r2SCAN run on tetragonal LaPd4Al8 [I4/mmm] finished: imaginary part of the interband dielectric function at 3 eV = 15, imaginary part of the interband dielectric function at 5 eV = 8.4